Simulation summary

When an In atom (neighbours O at 2.12, 2.14, 2.18, 2.21, 2.22 and 2.29 Å; nearest metal In at 3.00 Å; 4.63 Å from the defect) at an O vacancy with one H 3.3 Å away (charge 0; as H on metal; the missing O was bonded to 3 In; the metals nearest to the vacant site are In at 1.6 Å, In at 2.1 Å, In at 2.4 Å, In at 3.1 Å and In at 3.8 Å) in amorphous In2O3 is calculated with r²SCAN (remark: not checked against measurements; a learned potential made the glass; this method's Ga and In couplings were 30 to 70% too small in two measured radicals; the isotropic part lacks core polarization; this form is never the stable one in HSE06), the isotropic ¹¹⁵In hyperfine coupling is 93.0 MHz, the principal ¹¹⁵In hyperfine value (smallest in size) is 89.0 MHz, the principal ¹¹⁵In hyperfine value (middle in size) is 89.0 MHz and the principal ¹¹⁵In hyperfine value (largest in size) is 102 MHz. We ran HSE06 on r2SCAN geometries on an In atom (neighbours O at 2.06, 2.07, 2.12, 2.16 and 2.17 Å; nearest metal In at 3.14 Å; 4.66 Å from the defect) at an O vacancy holding one H (charge 0; as H on metal; the missing O was bonded to 3 In and 1 Ga; nearest metals Ga at 1.8 Å, In at 2.3 Å, In at 2.5 Å, In at 2.8 Å and In at 3.5 Å) in amorphous InGaZnO_x (In/Ga/Zn molar ratio 10/1/1) (remark: not checked against measurements; a learned potential made the glass; it may ionize in a larger cell; this method's Ga and In couplings were 30 to 70% too small in two measured radicals; the isotropic part lacks core polarization; this form is never the stable one in HSE06) and found that its isotropic ¹¹⁵In hyperfine coupling is 96.0 MHz, its principal ¹¹⁵In hyperfine value (smallest in size) is 91.0 MHz, its principal ¹¹⁵In hyperfine value (middle in size) is 92.0 MHz and its principal ¹¹⁵In hyperfine value (largest in size) is 105 MHz. When an In atom (neighbours O at 2.08, 2.21, 2.25, 2.26 and 2.53 Å; nearest metal Zn at 2.81 Å; 1.16 Å from the defect) with the most spin in its sphere at an O vacancy with one H 2.8 Å away (charge 0; as H on metal; the missing O was bonded to 2 In, 1 Ga and 1 Zn; the metals nearest to the vacant site are In at 1.2 Å, Zn at 1.9 Å, Ga at 2.5 Å, In at 3.2 Å and Zn at 3.4 Å) in amorphous In-Ga-Zn oxide (In:Ga:Zn = 1:3:6) is calculated with HSE06 on r2SCAN geometries (remark: not checked against measurements; a learned potential made the glass; it may ionize in a larger cell; this method's Ga and In couplings were 30 to 70% too small in two measured radicals; the isotropic part lacks core polarization; this form is never the stable one in HSE06), the isotropic ¹¹⁵In hyperfine coupling is 4718 MHz, the principal ¹¹⁵In hyperfine value (smallest in size) is 4643 MHz, the principal ¹¹⁵In hyperfine value (middle in size) is 4644 MHz and the principal ¹¹⁵In hyperfine value (largest in size) is 4865 MHz. When an In atom (neighbours O at 2.14, 2.14, 2.15, 2.21 and 2.29 Å; nearest metal Ga at 3.20 Å; 3.0 Å from the defect) at an O vacancy holding one H (charge 0; as H on metal; the missing O was bonded to 1 In and 2 Ga; nearest metals Ga at 1.7 Å, In at 2.1 Å, Ga at 2.4 Å, In at 3.0 Å and Ga at 3.6 Å) in amorphous indium-gallium oxide (1:2 In:Ga) is calculated with r²SCAN (remark: not checked against measurements; a learned potential made the glass; it may ionize in a larger cell; this method's Ga and In couplings were 30 to 70% too small in two measured radicals; the isotropic part lacks core polarization; this form is never the stable one in HSE06), the isotropic ¹¹⁵In hyperfine coupling is 713 MHz, the principal ¹¹⁵In hyperfine value (smallest in size) is 694 MHz, the principal ¹¹⁵In hyperfine value (middle in size) is 696 MHz and the principal ¹¹⁵In hyperfine value (largest in size) is 748 MHz. When an In atom (neighbours O at 2.08, 2.09, 2.22 and 2.27 Å; nearest metal Zn at 2.97 Å; 1.92 Å from the defect) with the most spin in its sphere at an O vacancy with one H 3.9 Å away (charge 0; as H on metal; the missing O was bonded to 1 In and 3 Zn; the metals nearest to the vacant site are In at 1.9 Å, Zn at 1.9 Å, In at 2.4 Å, In at 2.6 Å and Zn at 3.2 Å) in amorphous indium-zinc oxide (1:2 In:Zn) is calculated with HSE06 on r2SCAN geometries (remark: not checked against measurements; a learned potential made the glass; it may ionize in a larger cell; this method's Ga and In couplings were 30 to 70% too small in two measured radicals; the isotropic part lacks core polarization; this form is never the stable one in HSE06), the isotropic ¹¹⁵In hyperfine coupling is 1998 MHz, the principal ¹¹⁵In hyperfine value (smallest in size) is 1942 MHz, the principal ¹¹⁵In hyperfine value (middle in size) is 1950 MHz and the principal ¹¹⁵In hyperfine value (largest in size) is 2102 MHz. When an In atom (neighbours O at 2.10, 2.12, 2.13, 2.16 and 2.18 Å; nearest metal In at 2.91 Å; 6.88 Å from the defect) at interstitial H (charge 0; as a hydroxyl; nearest metals Ga at 2.4 Å, Zn at 2.6 Å, In at 2.7 Å, Ga at 3.2 Å and Zn at 3.2 Å) in low-density a-InGaZnO4 (ρ = 4.75 g/cm³) is calculated with LAK on r2SCAN geometries (remark: not checked against measurements; a learned potential made the glass; it may ionize in a larger cell; the isotropic part lacks core polarization), the isotropic ¹¹⁵In hyperfine coupling is 88.0 MHz, the principal ¹¹⁵In hyperfine value (smallest in size) is 87.0 MHz, the principal ¹¹⁵In hyperfine value (middle in size) is 87.0 MHz and the principal ¹¹⁵In hyperfine value (largest in size) is 89.0 MHz.